Simulation summary

reaction Ru(CH2CHCHCH2)(PhEt)* + O* → Ru(CH2CHCHCH2)* + cyclo[C(CH2CH3)(O)CHCHCHCHCH]* on Ru(0001), PhEt: ethylbenzene | RPBE//rev-vdW-DF2 (remark: this method puts whole depositions too far uphill; a bond is so stretched that an adsorbate may be little more than its pieces) | reaction energy relative to isolated adsorbed species, without coadsorbate interactions 0.45 eV
CH2CCH2(a) → CH2CCH(a) + H(a) on the Al-terminated (100) face of NiAl | RPBE//rev-vdW-DF2 (remark: not checked against measurements) | reaction energy relative to isolated adsorbed species, without coadsorbate interactions -0.10 eV